Simulation summary

| Crystal | Symmetry | System | Functional | Remark | Result |
|---|---|---|---|---|---|
| La6RhSb2 | P31m | neutral Rh self-interstitial (Rh_i), cell size N_atoms = 27 | HSE06 hybrid DFT | - | density of states within about 0.4 eV of the Fermi energy 0.838 states/eV per atom |
| Ta2Co | I4/mcm | (100) surface, 9.1 Å film | HSE06 hybrid DFT | doubtful: it includes the strain energy of another functional's geometry | E_surf 3.18 J/m^2 |
| TaNb3W2C3 | P3m1 | neutral Nb vacancy (V_Nb) (site 3 of 3), pure-element reservoirs, 36-atom supercell | r2SCAN meta-GGA | - | ΔEf 4.34 eV |
| Tl2CdGeS4 | I-42m | - | r2SCAN meta-GGA | - | E_f -0.57 eV/atom |